First-principles data

otherwise bare Si(001)-(2×1), reaction SiH2* → SiH* + H* (decomposition of an adsorbed fragment; the group's H moves to a surface Si atom that is bonded to its site) bridging neighbouring atoms of two dimers in one row (Si and Ge), slab model with a 2.36 nm² lateral cell by rev-vdW-DF2//r²SCAN+rVV10 (remark: r2SCAN+rVV10 missed its lab check on barriers; a state with two lone dangling bonds may have a lower, spin-polarized form) → activation energy E_a 0.69 eV, energy barrier of the reverse step 0.82 eV
otherwise Br-covered Si(001)-2×1, reaction SiH2Cl2(g) → SiHCl2* + H* (dissociative adsorption) at the two atoms of one dimer (bare Si and bare Si), 2.36 nm² cell by HSE06-D3(BJ)//r²SCAN+rVV10 with a CCSD(T) cluster correction (remark: r2SCAN+rVV10 missed its lab check on barriers) → transition-state energy relative to the adsorbed state 0.54 eV, relative energy of the transition state (zero = separated reactants) -0.16 eV, energy barrier of the reverse step 2.09 eV, overall energy barrier (largest rise from any state to a later one) 0.54 eV
amorphous SiO₂ (4.1 OH/nm²), etch step (*O)Si(OH)3 + H2O(g) → *OH + Si(OH)4(g) (H2O breaking the last Si-O back bond, with a neighbouring group of the surface as the proton's relay; once the site has reacted with 1 H2O), starting geometry around one Si atom: Si-O bonds of 1.61, 1.62, 1.63 and 1.64 Å, in a cell of 1.45 nm² by rev-vdW-DF2//r²SCAN+rVV10 (remark: r2SCAN+rVV10 missed its lab check on barriers; one patch of a glass that a learned potential made; one site of one small amorphous model; the surface is metastable, as it has a lower form) → ΔE‡ relative to the adsorbed state 1.15 eV, apparent activation barrier relative to the separated reactants 0.57 eV, transition-state energy relative to the adsorbed products 1.10 eV, overall activation energy with desorption included, taken as the largest climb from any state to a later one 1.29 eV
monoclinic HfO₂(1̄11), hydroxylated (2.3 nm⁻² terminal OH, 2.3 nm⁻² bridging OH, 2.3 nm⁻² H₂O), etch step *Hf + *OH + HF(g) → *Hf-F + H2O(g) (HF turning OH into H2O), periodic surface cell, 1.31 nm² in area by r²SCAN+rVV10 (remark: not checked against measurements) → ΔE‡ relative to the adsorbed state 0.09 eV, apparent activation barrier relative to the separated reactants -0.72 eV, transition-state energy relative to the adsorbed products 0.80 eV
pristine TiN(100), reaction butanal → C4H7O* + H* (by C-H scission, with the H going to the surface's N), 1.16 nm² of surface per supercell by r²SCAN+rVV10 (remark: this method missed its lab check on barriers; the path was followed in a higher electronic state) → ΔE‡ (from the adsorbed state) 1.29 eV, ΔE_TS (vs. separated reactants) -0.30 eV
bare Mo(110), reaction WF4* → WF3* + F* (further dissociation; following WF6 → WF5* + F* and then WF5* → WF4* + F*; the grafted W is bonded to four Mo of the surface), 1.12 nm² cell by r²SCAN+rVV10 (remark: not checked against measurements) → activation energy E_a 0.67 eV, energy barrier of the reverse step 0.47 eV
amorphous Al2O3 with 7.2 OH per nm², reaction C2H3O2* + H2O → AcOH + OH* at a full inhibitor layer of acetic acid (bound by AcOH + OH* → C2H3O2* + H2O; 5.4 per nm²), 1.11 nm² cell by optB88-vdW//r²SCAN+rVV10 (remark: r2SCAN+rVV10 missed its lab check on layers' densities and losses; a higher saddle may lie on the way; one patch of a glass that a learned potential made; the slab has a lower form; the top comes before the co-reactant splits) → ΔE‡ (from the adsorbed state) 1.35 eV, ΔE_TS (vs. separated reactants) 0.39 eV
clean W(110), reaction HfCpCl3 → C5H4Cl3Hf* + H* (by C-H scission; HfCpCl3 = trichloro(cyclopentadienyl)hafnium), 1.13 nm² of surface per supercell by optB88-vdW//r²SCAN+rVV10 (remark: r2SCAN+rVV10 missed its lab check on barriers; a lower path may exist; the adsorbed molecule has a nearly broken bond) → ΔE‡ (from the adsorbed state) 0.53 eV
a-Si₃N₄ with 4.3 NH₂/nm² and 4.3 NH/nm², reaction NH2* + Si(nBu)(OH)3 → C4H11O3Si* + NH3 (Si(nBu)(OH)3 = butyltrihydroxysilane), 1.16 nm² of surface per supercell by rev-vdW-DF2//r²SCAN+rVV10 (remark: r2SCAN+rVV10 missed its lab check on barriers; its edge-sharing tetrahedra may be unusually reactive; one patch of a glass that a learned potential made; the slab has a lower form) → ΔE‡ (from the adsorbed state) 1.02 eV, ΔE_TS (vs. separated reactants) -0.30 eV
H-terminated Si(001)-(2×1) under −3.0% biaxial strain, reaction C (second layer) + Si (top layer) → C (top layer) + Si (second layer) (direct exchange between the top two layers; the two bonded atoms swap places directly, with no adatom or vacancy to help), slab model with a 2.22 nm² lateral cell by HSE06-D3(BJ)//r²SCAN+rVV10 (remark: not checked against measurements) → activation energy E_a 3.23 eV, energy barrier of the reverse step 3.47 eV
OH-terminated amorphous Ta₂O₅ (4.7 OH nm⁻²), reaction Ru(chd)(CO)3 → Ru(chd)(CO)2* + CO (Ru(chd)(CO)3 = tricarbonyl(1,3-cyclohexadiene)ruthenium), 1.27 nm² of surface per supercell by rev-vdW-DF2//r²SCAN+rVV10 (remark: r2SCAN+rVV10 missed its lab check on barriers; a lower path may exist; one patch of a glass that a learned potential made; the slab has a lower form) → ΔE‡ (from the adsorbed state) 1.61 eV, ΔE_TS (vs. separated reactants) 0.67 eV
germanium (100) surface in the 2×1 reconstruction with one bromine atom at each end of every dimer, etch step (*Ge)2(*GeBr)GeBr + HBr(g) → (*Ge)(*GeBr)GeBr2 + *GeH (HBr breaking the Ge-Ge back bond), simulation box with 1.28 nm² in-plane area by RPBE//r²SCAN+rVV10 (remark: r2SCAN+rVV10 missed its lab check on barriers; a higher saddle may lie on the way; a lower path may exist) → intrinsic activation barrier (referenced to the adsorbed reactants) 2.29 eV, transition state energy E_TS referenced to the free reactants 2.36 eV, E_a (reverse) 1.02 eV, overall energy barrier (largest rise from any state to a later one) 2.36 eV